gaseous PHMe⁻, singlet, anion of: hydrido(methyl)phosphorus; ωB97X-D3(BJ); distance between the central P atom and a coordinating H atom 1.432 Å; P–C distance 1.893 Å; C–P–H interatomic angle 96 °
gaseous PH2(OH); PBE0-D3(BJ); R(P-H), central atom-ligand 1.422 Å; R(P-O), central atom-ligand 1.657 Å; IAO atomic charge at the P centre 0.45 e; Bader partial charge on the P centre 1.80 e
gaseous PH(tBu)⁻, singlet, anion of: (tert-butyl)hydridophosphorus; ωB97X-D3(BJ); distance between the central P atom and a coordinating H atom 1.435 Å; distance between the central P atom and a coordinating C atom 1.901 Å; C–P–H interatomic angle 95 °
gaseous PH2(SH)⁻, doublet, anion of: (sulfanyl)phosphine; ωB97X-D3(BJ); distance between the central P atom and a coordinating H atom 1.418 Å; P–S distance 2.820 Å; hydrogen–phosphorus–hydrogen angle 93 °; smallest H–P–S bond angle 86 °; maximum H-P-S angle 87 °
gaseous PH2(OiPr), name: isopropoxyphosphine; ωB97X-D3(BJ); distance between the central P atom and a coordinating H atom 1.431 Å; P–O distance 1.631 Å; hydrogen–phosphorus–hydrogen angle 92 °; smallest H–P–O bond angle 100 °; maximum H-P-O angle 102 °
gaseous PH2(OEt); PBE0-D3(BJ); R(P-H), central atom-ligand 1.433 Å; R(P-O), central atom-ligand 1.634 Å; IAO atomic charge at the P centre 0.49 e; Bader partial charge on the P centre 1.81 e
gaseous PH(CF3)⁺, singlet, rearranged, cation of: hydrido(trifluoromethyl)phosphorus; ωB97X-D3(BJ); P–H distance 1.424 Å; P–C distance 1.851 Å
gaseous PHCl2⁺, doublet, cation of: dichlorophosphine; ωB97X-D3(BJ); P–H distance 1.410 Å; distance between the central P atom and a coordinating Cl atom 1.934 Å; chlorine–phosphorus–chlorine angle 114 °; Cl–P–H interatomic angle 109 °